DFT results

## CrZrTaO6 (P42nm)
r2SCAN+U results
nearest-neighbour Ta–O distance: 1.97 Å
nearest-neighbour Cr–O distance: 2.00 Å
nearest-neighbour Zr–O distance: 2.07 Å

## Ca$_2$LuReO$_6$ (P2$_1$/c, no. 14)
DFT-r2SCAN results
ΔH$_f$: -2.9 eV atom⁻¹

## Ba$_3$Te$_2$O$_9$ (R$\bar{3}$c, no. 167)
DFT-HSE06 results
theoretical minimum vertical gap between the valence and conduction bands: 4.51 eV
theoretical band gap in the presence of spin-orbit coupling: 4.52 eV
theoretical minimum vertical band gap in the presence of SOC: 4.52 eV

## Sr2CuGa (P21/m)
DFT-r2SCAN results
hyperbolic spectral bandwidth Δ(ħω): 0.00 eV
average interband ε₂ between 800 and 2500 nm: 30

## PtAu$_2$Sn$_4$ (C2/m, no. 12)
DFT-r2SCAN results
G: 32.0 GPa
tensile modulus: 85.6 GPa
Poisson's ratio ν: 0.34
ρ$_{calc}$: 10.9 g/cc
bulk modulus: 86.8 GPa
A^U: 1.5

## KAuO (I4/mmm)
r2SCAN shifted to the HSE06 gap + SOC results
long-wavelength refractive index: 2.03
ε$_∞$: 4.13
refractive index at 589 nm: 2.13
long-wavelength birefringence: 0.184
birefringence Δn at 589 nm: 0.229
Abbe number V$_d$: 13

## Sc$_4$CoRh$_2$Au (R$\bar{3}$m, no. 166)
DFT-r2SCAN results
theoretical band gap in the presence of spin-orbit coupling: 0.00 eV

## Mg$_5$AgGa$_2$ (Pbam, no. 55)
DFT-r2SCAN results
G: 18.9 GPa
tensile modulus: 50.5 GPa
Poisson's ratio ν: 0.34
ρ$_{calc}$: 3.96 g/cc
bulk modulus: 52.4 GPa
A^U: 1.7

## AgCu$_2$TeS (P2$_1$/m, no. 11)
DFT-HSE06 results
theoretical band gap in the presence of spin-orbit coupling: 0.00 eV

## LaCuAu3 (Cmcm)
DFT-r2SCAN results
density of states at the Fermi level: 0.38 per eV per atom

## AlVCl6 (C2/c)
DFT-HSE06 results
theoretical energy band gap: 2.9 eV

## HgWO$_3$F$_2$ (P2$_1$/m, no. 11)
DFT-r2SCAN results
EFG V$_{zz}$ (W): 9.51 ×10²¹ V/m²
EFG asymmetry parameter η at the W site: 0.27
EFG V$_{zz}$ (F): 8.52 ×10²¹ V/m²
EFG asymmetry parameter η at the F site: 0.45

## Cu$_6$GeWSe$_8$ (P6$_3$mc, no. 186)
DFT-r2SCAN results
average Bader volume of Cu: 14.7 Å^3
average Bader volume of Ge: 16.3 Å^3
average Bader volume of W: 15.3 Å^3
average Bader volume of Se: 28.4 Å^3

## Ag$_2$BiZnF$_8$ (P2/m, no. 10)
DFT-r2SCAN results
ΔH$_f$: -2.0 eV atom⁻¹

## CoRh$_4$Ge$_2$ (R$\bar{3}$m, no. 166)
DFT-r2SCAN results
ΔH$_f$: -0.4 eV atom⁻¹

## CuAuGa (P42/mmc)
DFT-r2SCAN results
nearest-neighbour Cu–Au distance: 2.57 Å
nearest-neighbour Cu–Ga distance: 2.57 Å